DFT results

nickel/indium phosphide (110) Schottky contact | r²SCAN | interfacial energy σ -0.37 J/m2